[MS0] RbK3Na4S4 [I4mm]: E_f = -1.23 eV atom⁻¹
[PBEsol+DMFT] RhZn [Pm-3m], on the lattice of RhAl: largest screened d-shell local moment in the paramagnetic phase = 0.073 μB, largest instantaneous d-shell moment m_inst = 1.077 μB, quasiparticle mass enhancement 1/Z = 1.173
[PET-OMat-S (machine-learned potential)] Pt2CdGa2 [P-3m1]: arithmetic mean of the Voigt and Reuss shear moduli = 28.51 GPa, modulus of elasticity (Hill average) = 78.99 GPa, single-crystal elastic constant C11 = 148.2 GPa, single-crystal elastic constant C12 = 86.41 GPa, single-crystal elastic constant C13 = 102.4 GPa, single-crystal elastic constant C33 = 159.2 GPa
[HSE] CsRb2KH4 [Cmmm]: harmonic average of the effective mass of holes over crystal directions = 0.930 m₀, arithmetic mean of the Voigt and Reuss shear moduli = 8.63 GPa, modulus of elasticity (Hill average) = 20.81 GPa, highest Gamma-point phonon wavenumber of the calculated cell = 737.9 cm^-1, mixing enthalpy with respect to Cmmm Rb3KH4 and Cmmm Cs3KH4 = 1.166 meV atom⁻¹, isotropic Poisson ratio (VRH) = 0.205
[LDA] Ru2Pt [P-6m2] (remark: doubtful: it includes the strain energy of another functional's geometry): E_f = 0.07 eV atom⁻¹
[r²SCAN] HfNiP [P63/mmc]: average volume per atom = 14.3 Å³ per atom
[r²SCAN] CN [Pnnm], +2.4% biaxial strain in the (010) plane: average volume per atom = 6.4 Å³ per atom
[GW (G0W0 from HSE06)] InGaSTe2 [Cc], -1.5% biaxial strain in the (001) plane, other dimensions held: calculated Eg^dir = 2.480 eV
[HSE06+D3(BJ)] TiNb3S8 [R3m]: electronic DOS in a window of about ±0.4 eV centered on the Fermi energy = 0.191 states/eV per atom, spin polarisation in the vicinity of the Fermi level = 69.29 %, maximum atom-resolved spin moment = 0.513 μB
[HSE] γ-MoNi3: electronic DOS in a window of about ±0.2 eV centered on the Fermi energy = 0.458 states/eV per atom
[GGA-PBEsol] W3Ru [Immm]: average volume per atom = 15.2 Å³ per atom
[r²SCAN] Al2BNP2 [Cm]: crystallographic density Dx = 2.793 g cm⁻³, average nearest-neighbor distance ⟨dNN⟩ = 1.852 angstrom, length of lattice vector a = 11.20 angstrom, lattice parameter b = 3.370 angstrom, lattice parameter c = 4.871 angstrom, lattice parameter β (conventional cell) = 114.6 degrees
[GFN1-xTB (tight binding)] HgPb3Se3Te [R3m]: arithmetic mean of the Voigt and Reuss shear moduli = 15.62 GPa, modulus of elasticity (Hill average) = 40.46 GPa, single-crystal elastic constant C11 = 92.51 GPa, single-crystal elastic constant C12 = 64.72 GPa, single-crystal elastic constant C13 = 16.38 GPa, single-crystal elastic constant C33 = 21.63 GPa
[r²SCAN] Nb5Mo3 [P4/mmm], -1% biaxial strain in the (100) plane: electronic DOS in a window of about ±0.2 eV centered on the Fermi energy = 0.744 states/eV per atom, elastic strain energy = 4.477 meV atom⁻¹, ⟨σ∥⟩ (tension positive) = -4.268 GPa
[HSE] Mo4N3 [Cmmm]: E_f = -0.25 eV atom⁻¹
[r²SCAN] CsAg2RhF6 [R-3], +1.6% uniaxial strain along [11-20]: lattice parameter c = 14.89 angstrom, crystallographic density Dx = 5.313 g cm⁻³, average nearest-neighbor distance ⟨dNN⟩ = 2.154 angstrom, min. Ag–1NN distance = 2.331 angstrom, longest Ag bond length in the first coordination shell = 2.631 angstrom, average Poisson strain = -0.738 %
[PBEsol+D3(BJ)] NaCl-type magnesium telluride, +3% biaxial strain in the (111) plane: calculated Eg = 0.00 eV [measured: unstrained MgTe (zincblende, F-43m): band gap 3.4 eV (direct, low temperature)]
[GGA-PBEsol] ilmenite-type zinc metasilicate [R-3], at 10 GPa: softest optical mode frequency at q = 0 (negative if unstable) = 159.2 cm^-1, average high-frequency dielectric constant = 3.784, n_avg (long-wavelength limit, mean over directions) = 1.945, optical anisotropy Δn (ne − no) = 0.018 [measured: ZnSiO3 (amorphous) at ambient pressure: refractive index 1.65 (at 589 nm)]
[PET-MAD-S 1.6+D3(BJ) (machine-learned potential)] CdHgSe2 [Cm], +0.75% biaxial strain in the (001) plane: softest optical mode frequency at q = 0 (negative if unstable) = 18.45 cm^-1
[PET-OMAD-S (machine-learned potential)] Hf2MoRu [P4/mmm]: single-crystal elastic constant C44 = 44.77 GPa, isotropic Poisson ratio (VRH) = 0.357, longitudinal sound speed in the polycrystalline material = 4.173 km/s, polycrystalline shear wave velocity = 1.970 km/s, θD^el = 256.3 K
[PBEsol+U] AlNbO4 (aluminum niobate) [F-43m]: conduction-band effective mass = 2.30 m₀
[vdW-DF-cx] SnPtS2Se2 [C2/m]: calculated Eg = 0.32 eV
[GGA-PBEsol] NbNiSn [F-43m]: E_f = -0.21 eV atom⁻¹
[LDA] MgTaCu2 [Fm-3m]: E_f = 0.11 eV atom⁻¹
[rVV10] TiPt2S2Se4 [Cm]: softest optical mode frequency at q = 0 (negative if unstable) = 46.27 cm^-1
[GGA-PBEsol] CsVTe2 [C2/c]: electronic DOS in a window of about ±0.4 eV centered on the Fermi energy = 0.711 states/eV per atom, spin polarisation in the vicinity of the Fermi level = -1.01 %, maximum atom-resolved spin moment = 0.553 μB
[r²SCAN] Sc2TeSe [R3m]: crystallographic density Dx = 5.428 g cm⁻³, average nearest-neighbor distance ⟨dNN⟩ = 2.761 angstrom, length of lattice vector a = 3.899 angstrom, lattice parameter c = 20.67 angstrom, smallest separation between any scandium atom and another atom = 2.677 angstrom
[SevenNet-0 (machine-learned potential)] LaNiAgGa [R3m]: single-crystal elastic constant C44 = 21.80 GPa, isotropic Poisson ratio (VRH) = 0.374, longitudinal sound speed in the polycrystalline material = 3.594 km/s, polycrystalline shear wave velocity = 1.612 km/s, θD^el = 197.6 K
[r²SCAN] La4PAsBiSb [P2/m]: mean bond length between the La site and its 6 nearest neighbours = 3.187 angstrom
[r²SCAN] YRhH6 [R-3m] (remark: without LO-TO splitting): highest optical phonon frequency at Γ = 2069 cm^-1
[LDA] CoW [Pm-3m], on the lattice of CoFe (remark: doubtful): average electron speed at the Fermi level = 4.616 10⁵ m/s
[DD-RSH-CAM] MgCd5S6 [Cm], -2.4% biaxial strain in the (010) plane: calculated Eg = 3.01 eV